When Ge$_{3}$HfPRh$_{6}$ [P$\bar{6}$m2] is calculated with r2SCAN meta-GGA, the universal anisotropy factor A$_{U}$ is 0.15.

We ran r2SCAN with HSE06 band edges on interstitial Cu in LiAuF4 [C2/c] (in the growth that favours it most) and found that its formation energy at the VBM for charge state +1 is -0.17 eV.

When Hg$_{2}$Sr [P6/mmm] is calculated with r2SCAN meta-GGA, the Hg NQCC (absolute value) is 345 MHz and the maximum mercury nuclear quadrupole resonance (NQR) frequency is 173 MHz.

We ran r2SCAN meta-GGA on Y6MgZn [I4/mmm] and found that its V$_{zz}$ at the Mg nucleus is -0.60 ×10²¹ V/m², its Mg NQCC (absolute value) is 2.90 MHz, its maximum magnesium nuclear quadrupole resonance (NQR) frequency is 0.869 MHz, its V$_{zz}$ at the Zn nucleus is -0.25 ×10²¹ V/m², its Zn NQCC (absolute value) is 0.726 MHz and its maximum zinc nuclear quadrupole resonance (NQR) frequency is 0.218 MHz.